When dissociative electron ionisation of isolated SiCl2(CO) (products: SiCl2, CO⁺, 2 e⁻) is calculated with r2SCAN-D4//ωB97X-D3(BJ) (remark: not checked against measurements), the thermodynamic threshold energy at 0 K is 13.91 eV. We ran ωB97M-V//ωB97X-D3(BJ) on the gas-phase dissociative ionization e⁻ + Ru(EtCp) → Ru⁺ + EtCp + 2 e⁻ (remark: not checked against measurements; unsure, as CCSD(T) disagrees; an atom's spin-orbit lowering may be too small) and found that its thermodynamic threshold energy at 0 K is 10.16 eV.